Task: estimate the HSE06 result for a boron–gallium defect pair (B_Ga–Ga_As) in GaAs (gallium(III) arsenide) (charge +1, spin 1/2, about Cs symmetry, nucleus: As with 4 Ga at 2.45 to 2.48 Å, 3.79 Å from the atom with the most spin, mean of 2 alike) (remark: probably depends on the cell's size; the isotropic part lacks core polarization; in a test radical the isotropic part was over 25% off the all-electron value).
Answer: ⁷⁵As isotropic hyperfine coupling constant a_iso 28.7 MHz and b(⁷⁵As) (anisotropic hf term, A∥ = a + 2b) 12.6 MHz